Computed values

| Compound | Symmetry | Theory | Formation enthalpy [eV/atom] |
|---|---|---|---|
| Fe2SeS | P4mm | r²SCAN+rVV10 | -0.46 |
| MoMnSCl3 | Pm | r²SCAN+U | -1.26 |